First-principles data

formula, case, method, remark, +1/0 transition energy above the valence-band top of single-layer MoS2 [eV], (+1/0) defect level below EC of 1L MoS2 [eV], (+1/0) charge transition level above the VBM of amorphous Al2O3 [eV], CTL (+1/0) depth below the a-Al2O3 CBM [eV]
S_O near the amorphous Al2O3/MoS2 monolayer heterointerface, "3.6 Å into the amorphous Al2O3 from interface 1, at a site bonded to 3 Al", HSE06+D3(BJ), one site in one model; a metastable level; not converged with the cell's size; this method missed its lab check, 0.52, 1.60, 1.22, 4.22